[r²SCAN+rVV10] K3PrDy2Te6 (space group C2/m): V/N = 35.6 A^3/atom
[DFT-HSE06] C9H10N3O9Sm (space group P-1) (remark: 4f levels left out): computed electronic band gap = 4.28 eV
[r²SCAN shifted to the HSE06 gap] PbTi2O5 (space group Pmmn): refractive index n along [100] at λ = 589 nm = 2.18, index of refraction along b at a wavelength of 589 nm = 2.18, n (E ∥ c, λ = 589 nm) = 2.32
[DFT-r2SCAN] Au5Zn4 (space group P6_3/mcm): C_abs/V of a small sphere in water (400–700 nm) = 17 μm²/μm³, C_abs/V of a small sphere in water (700–1350 nm) = 2.1 μm²/μm³
[DFT-r2SCAN] La2TiZnAs2O2 (space group P-4m2): DOS(EF) = 0.48 per eV per atom
[DFT-r2SCAN] HfZr5P6 (space group C2/m): ε2 at 0.5 eV excluding the intraband (Drude) term = 38, ε2 at 0.75 eV excluding the intraband (Drude) term = 17, ε2 at 1 eV excluding the intraband (Drude) term = 13, ε2 at 1.25 eV excluding the intraband (Drude) term = 10, ε2 at 1.5 eV excluding the intraband (Drude) term = 7.5, ε2 at 2 eV excluding the intraband (Drude) term = 6.8
[r²SCAN+rVV10] K7Fe5S10 (space group C2/c): heat of formation = -1.10 eV per atom
[r²SCAN+U] MnHfO4 (space group P2/c): main component Vzz of the EFG tensor at Mn = 2.22 ×10²¹ V/m², asymmetry parameter of the electric field gradient at Mn = 0.07, magnitude of e²qQ/h at the Mn site = 17.7 MHz, highest NQR transition frequency for Mn = 5.31 MHz, main component Vzz of the EFG tensor at Hf = -27.6 ×10²¹ V/m², asymmetry parameter of the electric field gradient at Hf = 0.67